{"formula": "orthorhombic CoReO4", "sg": "No. 65", "xc": "r2SCAN+U", "DOS effective mass md* of the conduction band [m₀]": 2.1, "effective DOS Nc (T = 300 K) [per cm³]": 7.6e+19, "CB1–CB2 separation within the CBM spin channel [eV]": 0.00, "hole eff. mass [m₀]": 1.3, "effective hole mass for density of states calculations [m₀]": 4.4, "effective DOS Nv (T = 300 K) [per cm³]": 2.3e+20}
{"formula": "orthorhombic MnCoB", "sg": "No. 51", "xc": "r2SCAN", "magnetic moment [Bohr magnetons per atom]": 1.32}
{"formula": "rhombohedral Y4Rh2Pt", "sg": "No. 166", "xc": "r2SCAN", "bulk modulus [GPa]": 93}
{"formula": "NH4InBr4", "sg": "I41/a", "xc": "r2SCAN+rVV10", "DOS effective mass md* of the conduction band [m₀]": 0.48, "effective DOS Nc (T = 300 K) [per cm³]": 8.4e+18, "splitting between the lowest and second-lowest conduction bands [eV]": 0.90, "hole eff. mass [m₀]": 5.1, "effective hole mass for density of states calculations [m₀]": 9.3, "effective DOS Nv (T = 300 K) [per cm³]": 7.1e+20}